Calculated properties

According to DD-PBE0 on HSE06 geometries, the v(O)-F(O) associate in monoclinic zirconia (P2_1/c) (charge 0, spin 1/2, on the O site with 4 Zr at a mean 2.21 Å and the O site with 3 Zr at a mean 2.09 Å, about C1 symmetry, nucleus: Zr with 6 O at 2.09 to 2.26 Å, 3.34 Å from the atom with the most spin) (remark: not checked against measurements) has a ⁹¹Zr nuclear quadrupole coupling constant (NQCC) of -37.7 MHz. According to DD-PBE0 on HSE06 geometries, C on O's site in HfZrO4 (Pc) (polar orthorhombic phase, Hf and Zr in alternate (001) planes, charge +3, spin 1/2, on the O site with 2 Hf and 2 Zr at a mean 2.19 Å, about C1 symmetry, nucleus: Zr with 6 O at 2.06 to 2.19 Å and 1 C at 2.32 Å, 2.32 Å from the atom with the most spin) has a ⁹¹Zr nuclear quadrupole coupling constant (NQCC) of 18.5 MHz and a site spin magnetisation (Voronoi-cell integration) of 0.078 electrons.